According to r²SCAN, Hf4PS5 [C2/m, monoclinic] has an elastic stiffness constant C46 of -12.3 GPa. According to r²SCAN, Mn2Ta3V [P4/mmm, tetragonal] has a DOS at the Fermi level of 0.52 per eV per atom. According to r²SCAN+rVV10, BrCl6Rb2Sb [P-1, triclinic] has a computed smallest same-k valence-to-conduction gap with SOC of 1.03 eV. At the r²SCAN level, AgAsGe2S6 [C2/c, monoclinic] shows a r2SCAN band gap without spin-orbit coupling of 1.30 eV. According to r²SCAN+rVV10, BeCd3Te4 [P-43m, cubic] has an average Bader volume of Cd of 24.3 Å3, an average Bader volume of Be of 3.3 Å3 and an average Bader volume of Te of 43.3 Å3. According to r²SCAN, Mo2Ni5Ir2 [P-1] has a lightness (L*) of 85, an a* value of 0.00, a CIELAB b* of -1 and a CIELAB chroma C* of 1. According to HSE06, B4CrNd [Pbam, orthorhombic] (remark: 4f levels left out) has a computed energy gap of 0.00 eV. According to r²SCAN, GaLa3 [P63/mmc, hexagonal] has a volume of 30.0 A^3/atom. At the r²SCAN level, Al5LaNiPt [Imm2, orthorhombic] shows a volume of 17.9 A^3/atom. According to r²SCAN, GeIr2Si [P21/c, monoclinic] has a position of the reflectivity dip of 680 nm and a reflectance at the dip minimum of 36 %. At the r²SCAN level, SrBeNpN3 [P21/m] shows a shortest Be–N bond length of 1.66 Å, a shortest Np–N bond length of 2.09 Å and a shortest Sr–N bond length of 2.65 Å. According to r²SCAN, PdAu2Al2 [Cmc21] has a G of 33.8 GPa, an elastic modulus (E) of 93.5 GPa, a Poisson's ratio ν of 0.39, a mass density of 11.5 g/cm^3, an inverse volume compressibility of 133 GPa and an elastic anisotropy (universal index) of 0.63. At the r²SCAN level, Ir3Mg2Ti [Cmmm, orthorhombic] shows an interband ε_2 at 0.5 eV of 28, an interband ε_2 at 0.75 eV of 16, an interband ε_2 at 1 eV of 12, an interband ε_2 at 1.25 eV of 16, an interband ε_2 at 1.5 eV of 24 and an interband ε_2 at 2 eV of 19. At the r²SCAN level, CaGaYZn [F-43m, cubic] shows a Ca 3d contribution to N(E_F) in states per eV per Ca atom of 0.42, an Y 4d contribution to N(E_F) in states per eV per Y atom of 0.61, a Zn 3d contribution to N(E_F) in states per eV per Zn atom of 0.005, a Ga 4s contribution to N(E_F) in states per eV per Ga atom of 0.026 and a Ga 4p contribution to N(E_F) in states per eV per Ga atom of 0.18. According to r²SCAN+rVV10, Cl6KMgSc [P-31c, trigonal] has a volume of 27.0 A^3/atom. According to r²SCAN+rVV10, C12H15CuN3O5 [P-1] has a mean net atomic charge of N from Bader analysis of -1.34 e, a mean net atomic charge of H from Bader analysis of 0.14 e, a mean net atomic charge of Cu from Bader analysis of 1.19 e, a mean net atomic charge of C from Bader analysis of 0.57 e and a mean net atomic charge of O from Bader analysis of -1.23 e. At the r²SCAN level, F12Li3Na3Sc2 [Ia-3d, cubic] shows a density-of-states mass of conduction electrons of 13 m0, a N_C (300 K) of 1.2e+21 cm^-3, an energy of the next conduction band above the lowest one of 0.00 eV, a hole effective mass of 11 m0, a valence-band density-of-states effective mass of 10 m0 and a 300 K effective density of valence-band states N_V of 8.4e+20 cm^-3. According to r²SCAN, FeCoCuGe2 [Pmma] has an elastic stiffness constant C11 of 295 GPa, an elastic stiffness constant C12 of 66.8 GPa, an elastic stiffness constant C13 of 68.0 GPa, an elastic stiffness constant C22 of 233 GPa, an elastic stiffness constant C23 of 74.8 GPa and an elastic stiffness constant C33 of 240 GPa. At the GW (G0W0 from r²SCAN) level, monoclinic zinc metasilicate pyroxene shows a computed energy gap of 6.63 eV. At the r²SCAN level, CrRhTa2 [P4/mmm, tetragonal] shows an elastic stiffness constant C11 of 339 GPa, an elastic stiffness constant C12 of 198 GPa, an elastic stiffness constant C13 of 195 GPa, an elastic stiffness constant C33 of 363 GPa, an elastic stiffness constant C44 of 77.7 GPa and an elastic stiffness constant C66 of 68.9 GPa. At the r²SCAN+rVV10 level, La3S6Sn [Cmc21, orthorhombic] shows a density of states at the Fermi level with spin-orbit coupling of 0.12 per eV per atom. According to r²SCAN+rVV10 shifted to the HSE06 gap, Br8KPb2Y [P2/m, monoclinic] has a RI (long-wavelength limit) of 1.98, a high-frequency dielectric constant of 3.92, a RI at 589 nm of 2.06, a long-wavelength birefringence of 0.047, a birefringence value (Δn) at λ = 589 nm of 0.052 and a reciprocal dispersive power of 18. According to r²SCAN, Co5Ga [C2/m, monoclinic] has a mean net atomic charge of Co from Bader analysis of -0.04 e and a mean net atomic charge of Ga from Bader analysis of 0.19 e. According to r²SCAN shifted to the HSE06 gap, Cl6LaLi2Na [R3, rhombohedral] has a direct absorption onset at α = 1 μm⁻¹ of 6.63 eV, a computed E_onset − E_g of 0.11 eV, a direct absorption onset at α = 10 μm⁻¹ of 6.74 eV, an α at 589 nm (direct transitions only) of 0.00 per μm and an ideal solar cell efficiency for a 0.5 μm thick absorber with direct absorption only of 0.0 %. According to r²SCAN+U, CsEuFeO3 [Cmcm, orthorhombic] has a DOS at the Fermi level of 0.42 per eV per atom. According to r²SCAN, La2PdCu3Ge4 [P-4m2] has a C_abs/V of a small sphere in water (400–700 nm) of 18 μm²/μm³ and a C_abs/V of a small sphere in water (700–1350 nm) of 7.0 μm²/μm³. According to r²SCAN, C2CaCoFe [I-4m2, tetragonal] has an interband ε_2 at 3 eV of 8.9 and an interband ε_2 at 5 eV of 9.1. According to HSE06, NaV4O10 [P-1] has a computed minimum direct band gap of 1.87 eV. According to r²SCAN, Cu4MgSc2Y [R-3m, rhombohedral] has a bulk modulus K of 77 GPa. According to r²SCAN, Pb3CuGe5O14 [C2/c] has a m*_h,b of 5.9 m0 and a hole effective mass m_h* at 7° from [001] of 7.1 m0. According to r²SCAN, Fe2CoAl [P4mm] has a mean interband ε″ (800–2500 nm) of 39. At the r²SCAN+rVV10 level, CuOSSn [P4/nmm, tetragonal] shows a lightness (L*) of 41, an a* value of -3, a CIELAB b* of -15 and a CIELAB chroma C* of 15.